Calculated properties

Calculations on orthorhombic InGa2AlSb4 in Aem2, orthorhombic with GGA-PBEsol yield a formation energy of -0.1 eV per atom.